Computed values

PBEsol predicts that a zirconium dopant on a titanium site in TiMo in #221 (1 out of 16) has an energy of substitution of 0.38 eV. PBE predicts that Fe substituting for Co (4-fold site) in Co3O4 in Fd-3m (1 in 12) has an energy of substitution of -0.30 eV. PET-OMat-S (machine-learned potential) predicts that an iron dopant on a platinum site (site 2 of 3) in Pt3PdSi4 in #6 (1 out of 12) has an energy of substitution of 0.38 eV. r2SCAN gives a lead dopant on a scandium site in zinc-blende ScN in #216 (1 out of 16) an energy of substitution of 5.76 eV. WC gives a fluorine dopant on an oxygen site in corundum (Al2O3) (1 out of 24) (remark: doubtful: it includes the strain energy of another functional's geometry) an energy of substitution of 4.14 eV. PBEsol gives a phosphorus dopant on an oxygen site (next to 1 W) in ordered W0.5Mo0.5O3 in #103 (1 out of 24) an energy of substitution of 5.66 eV. vdW-DF-cx gives an iodine dopant on a selenium site (next to 3 Mo) in WMoS2Se2 in #156 (1 out of 8) (remark: doubtful: it includes the strain energy of another functional's geometry) an energy of substitution of 1.31 eV. PBEsol predicts that a cobalt dopant on a nickel site (9-fold site) in Ni2Al5 in #194 (1 out of 8) has an energy of substitution of -0.15 eV.